DFT results

Compound & Symmetry & Case & Method & Remark & Result \\
\hline
spinel Mg$_2$VO$_4$ & - & platinum substitutional on magnesium (Pt$_{\mathrm{Mg}}$), substitution level 1/8 & GGA-PBEsol & doubtful & average of the 6 shortest interatomic distances from the doping site 2.266 Å \\
CrMo$_2$CN$_2$ & #187 & sulfur substitutional on nitrogen (SN), substitution level 1/8 & r²SCAN & - & average of the 6 shortest interatomic distances from the doping site 2.293 Å \\
CaMgAl$_4$ intermetallic & #216 & cadmium substitutional on aluminum (CdAl), 3.12% Cd doping & r²SCAN & doubtful: the k-mesh, or the interpolation on it, may be too coarse & average of the 6 shortest interatomic distances from the doping site 2.866 Å; volume change per atom 0.516 % \\
Pb$_3$SnSSe$_3$ & #25 & arsenic substitutional on selenium (AsSe) (site 2 of 3), substitution level 1/12 & r²SCAN & - & average of the 6 shortest interatomic distances from the doping site 2.974 Å \\